compound	space group	case	theory	remark	result
Si3CGe2	P3m1	-1.5% biaxial strain in the (0001) plane	GFN1-xTB (tight binding)	-	DOS near EF (about ±0.2 eV) 0.106 states/eV per atom; E(ε) − E(0) 4.562 meV atom⁻¹; ⟨σ∥⟩ (tension positive) -2.539 GPa
hexagonal GaInN2	P-6m2	-	GGA-PBE	-	formation enthalpy 0.00 eV per atom
WMo3O12	Pm	+1.5% biaxial strain in the (001) plane	rev-vdW-DF2	-	volume 12.8 Å³ per atom
tetragonal SrCaZrTiO6	P-42c	-	LDA	-	a-axis length 5.464 Å; c-axis lattice parameter 8.045 Å; density 5.017 g/cm3; mean nearest-neighbor separation 2.064 Å; smallest first-neighbour distance of oxygen 1.930 Å; maximum distance from O to its first-shell neighbors 2.061 Å
tetragonal Cs3NbO8	I-42m	-	r²SCAN	doubtful: it includes the strain energy of another functional's geometry	formation enthalpy -1.58 eV per atom
rhombohedral Mg4ZnO5	R-3m	-	GGA-PBEsol	-	harmonic average of the effective mass of holes over crystal directions 1.221 m0
monoclinic CdSnO3	Cm	+2% biaxial strain in the (100) plane	GGA-PBE	doubtful: the gap is so narrow that the bands may be inverted	harmonic average of the effective mass of holes over crystal directions 0.269 m0
KLaSn2O6	P4/mmm	at 2.5 GPa	r²SCAN	-	volume 13.2 Å³ per atom